Simulation summary

At the HSE06 hybrid DFT level, PdV3Ti2 in R-3m shows a ΔE_f of -0.2 eV/atom. According to DFT (PBEsol), barium disulfide (BaS2) in Immm has a ΔE_f of -1.5 eV/atom. According to optB86b-vdW, Ti6PdPt in Pm-3 has a ΔE_f of -0.5 eV/atom. According to mBEEF, BiAuCsRb in Ama2 has a ΔE_f of -0.6 eV/atom. According to rSCAN, MgPb3Se2Te2 in R3m (remark: doubtful: it includes the strain energy of another functional's geometry) has a ΔE_f of -0.7 eV/atom. At the r2SCAN meta-GGA level, Al5B2P2Sb5 in R3m shows a ΔE_f of 0.0 eV/atom. At the DFT-LDA level, Ag2Au2PtPdY2 in C222 (remark: doubtful: it includes the strain energy of another functional's geometry) shows a ΔE_f of -0.7 eV/atom. When RbCl (Fm-3m) is measured, the formation enthalpy is -430.5 kJ/mol (298 K). At the DFT (PBEsol) level, RbCl in R3m shows a ΔE_f of -2.0 eV/atom.